* Ir (Fm-3m), Cu on Ir's site at the top of the slip by 1/6[11-2] on (111): RPBE on r2SCAN geometries (remark: not checked against measurements) segregation energy at the site closest to the fault plane (negative = bound) -0.181 eV